First-principles data

- Al2YLaO6 [No. 164]: LDA orientationally averaged effective hole mass (harmonic average) 1.696 m_e
- Mg2SiGeO6 [No. 8], under +2.25% shear between [010] and [100]: LDA (remark: doubtful) orientationally averaged effective hole mass (harmonic average) 5.234 m_e
- SnHfCl8 [No. 3]: PBE+D3(BJ) (remark: doubtful) orientationally averaged effective hole mass (harmonic average) 2.521 m_e
- AlAgS2 [No. 156]: AM05 orientationally averaged effective hole mass (harmonic average) 0.753 m_e
- TiHfSr2O6 [No. 38], biaxially strained by -1.5% in the (001) plane: r2SCAN (remark: doubtful) orientationally averaged effective hole mass (harmonic average) 1.454 m_e
- ScLaO3 [No. 156], at 16 GPa: mBJ (remark: doubtful) orientationally averaged effective hole mass (harmonic average) 1.443 m_e
- Ba2Bi2O5 [P21/c], +2.4% biaxial strain in the (001) plane: BLYP orientationally averaged effective hole mass (harmonic average) 1.606 m_e
- Li5SbO5 [No. 12], uniaxially strained by +1.5% along [001]: PBEsol (remark: doubtful) orientationally averaged effective hole mass (harmonic average) 1.488 m_e
- Li2TaNbO6 [C2]: r2SCAN orientationally averaged effective hole mass (harmonic average) 1.601 m_e
- Na2H8AsPO10 [No. 6], at 3 GPa: r2SCAN (remark: doubtful) orientationally averaged effective hole mass (harmonic average) 7.774 m_e
- AlScBN3 [No. 156]: r2SCAN (remark: doubtful) orientationally averaged effective hole mass (harmonic average) 0.692 m_e
- GeSn2S3Se3 [No. 8]: rev-vdW-DF2 (remark: doubtful) orientationally averaged effective hole mass (harmonic average) 0.597 m_e
- monoclinic Na2CO3, biaxially strained by +1% in the (010) plane: r2SCAN (remark: doubtful) orientationally averaged effective hole mass (harmonic average) 2.957 m_e
- Ga2S2Te [No. 109], biaxially strained by +2.4% in the (001) plane: LDA (remark: doubtful) orientationally averaged effective hole mass (harmonic average) 1.842 m_e
- ordered AlSe0.5S0.5, 2D sheet, in-plane strain: +1.5%, biaxial: PBEsol (remark: doubtful) orientationally averaged effective hole mass (harmonic average) 2.702 m_e
- TiSnSrBaO6 [No. 25]: PBE (remark: doubtful) orientationally averaged effective hole mass (harmonic average) 1.148 m_e
- AlB2N2P [No. 8]: r2SCAN+D3(BJ) (remark: doubtful) orientationally averaged effective hole mass (harmonic average) 0.513 m_e
- K2SeBr6 [No. 225], uniaxially strained by +2% along [110]: r2SCAN+D3(BJ) (remark: doubtful) orientationally averaged effective hole mass (harmonic average) 0.885 m_e
- ZrGeSi4N8 [No. 6]: LDA orientationally averaged effective hole mass (harmonic average) 1.279 m_e
- Ti2YCsO6 [No. 123]: PBE orientationally averaged effective hole mass (harmonic average) 1.544 m_e
- MgZn5O6 [C222]: PBEsol orientationally averaged effective hole mass (harmonic average) 0.523 m_e
- Pb4ZnSSe4 [No. 107]: rev-vdW-DF2 (remark: doubtful: the gap is so narrow that the bands may be inverted) orientationally averaged effective hole mass (harmonic average) 0.281 m_e
- Pb2CdMgO4 [No. 6], under +5.4% shear between [001] and [010]: mBJ (remark: doubtful) orientationally averaged effective hole mass (harmonic average) 2.886 m_e
- AlGaInN3 [No. 156], biaxially strained by +0.75% in the (0001) plane: PBE orientationally averaged effective hole mass (harmonic average) 0.506 m_e